Calculated properties

According to r2SCAN+rVV10, tetragonal RbAuH3(213) (I4/mmm, No. 139) has a surface formation energy of 0.37 J/m2. At the r2SCAN level, orthorhombic SmNiB4(011) (Pbam, No. 55) (spin-unpolarized) shows a surface formation energy of 1.83 J/m2. At the r2SCAN level, the (100) surface of zircon-type ScAsO4 (I41/amd) shows a surface formation energy of 0.69 J/m2. According to r2SCAN, triclinic Cu2ZnSnSeS3(10-1) (P1, No. 1) has a surface formation energy of 0.48 J/m2. According to r2SCAN+rVV10, rhombohedral trifluoroamine oxide(13-41) (R3m, No. 160) has a surface formation energy of 0.07 J/m2. According to r2SCAN, tetragonal Mo4ReSi3(110) (I4/mcm, No. 140) has a surface formation energy of 2.43 J/m2. At the r2SCAN+rVV10 level, rhombohedral BiSbTe3(0001) (R3m, No. 160) shows a surface formation energy of 0.16 J/m2. According to r2SCAN, post-titanite CaGe2O5(111) has a surface formation energy of 1.27 J/m2.